compound	space group	theory	result
Bi$_{2}$InZr$_{2}$	P4/mbm	r2SCAN+rVV10	nearest-neighbour bond length d(Zr–Bi) 3.01 Å; nearest-neighbour bond length d(Zr–In) 3.04 Å
WTiNa$_{2}$O$_{6}$	P4mm	DFT-r2SCAN	nearest-neighbour bond length d(Ti–O) 1.75 Å; nearest-neighbour bond length d(W–O) 1.81 Å; nearest-neighbour bond length d(Na–O) 2.55 Å
HoDy$_{2}$Na$_{3}$S$_{6}$	C2/m	DFT-r2SCAN	nearest-neighbour bond length d(Ho–S) 2.73 Å; nearest-neighbour bond length d(Dy–S) 2.74 Å; nearest-neighbour bond length d(Na–S) 2.91 Å
SnGeO$_{3}$	R$\bar{3}$	r2SCAN+rVV10	nearest-neighbour bond length d(Ge–O) 1.89 Å; nearest-neighbour bond length d(Sn–O) 2.13 Å
ZrRhGe	P-62m	DFT-r2SCAN	nearest-neighbour bond length d(Rh–Ge) 2.54 Å; nearest-neighbour bond length d(Zr–Ge) 2.79 Å
Ta$_{2}$Ca$_{3}$Na$_{2}$O$_{9}$	R32	DFT-r2SCAN	nearest-neighbour bond length d(Ta–O) 1.90 Å; nearest-neighbour bond length d(Ca–O) 2.29 Å; nearest-neighbour bond length d(Na–O) 2.55 Å
Mg$_{30}$YSrO$_{32}$	P4/mmm	DFT-r2SCAN	nearest-neighbour bond length d(Mg–O) 1.97 Å; nearest-neighbour bond length d(Y–O) 2.20 Å; nearest-neighbour bond length d(Sr–O) 2.32 Å
OsFeTe$_{4}$	P2/m	DFT-r2SCAN	nearest-neighbour bond length d(Fe–Te) 2.56 Å; nearest-neighbour bond length d(Os–Te) 2.64 Å
Ra3ZnNb2O9	P-3m1	DFT-r2SCAN	nearest-neighbour bond length d(Nb–O) 1.93 Å; nearest-neighbour bond length d(Zn–O) 2.18 Å; nearest-neighbour bond length d(Ra–O) 2.92 Å
Pt$_{3}$RhSc$_{3}$	R$\bar{3}$	DFT-r2SCAN	nearest-neighbour bond length d(Sc–Pt) 2.68 Å; nearest-neighbour bond length d(Sc–Rh) 2.71 Å; Rh–Rh nearest-neighbor distance 2.78 Å
Cs4SrNp3O12	Im-3m	DFT-r2SCAN	nearest-neighbour bond length d(Np–O) 1.91 Å; nearest-neighbour bond length d(Sr–O) 2.52 Å; nearest-neighbour bond length d(Cs–O) 3.13 Å
C$_{7}$H$_{13}$N$_{3}$	P$\bar{1}$	r2SCAN+rVV10	nearest-neighbour bond length d(H–N) 1.03 Å; nearest-neighbour bond length d(C–H) 1.09 Å; nearest-neighbour bond length d(C–N) 1.30 Å
Th$_{2}$CuAcN$_{4}$	Cmcm	DFT-r2SCAN	nearest-neighbour bond length d(Cu–N) 2.01 Å; nearest-neighbour bond length d(Th–N) 2.41 Å; nearest-neighbour bond length d(Ac–N) 2.62 Å
CH6BeCl3P	Pc	r2SCAN+rVV10	nearest-neighbour bond length d(C–H) 1.09 Å; nearest-neighbour bond length d(P–H) 1.39 Å; nearest-neighbour bond length d(Be–Cl) 1.97 Å
GaPdHf$_{4}$	P4/mcc	DFT-r2SCAN	Ga–Ga nearest-neighbor distance 2.66 Å; Pd–Pd nearest-neighbor distance 2.66 Å; nearest-neighbour bond length d(Hf–Pd) 2.84 Å
V2O3F	C2	r2SCAN+U	nearest-neighbour bond length d(V–O) 1.74 Å; nearest-neighbour bond length d(V–F) 2.01 Å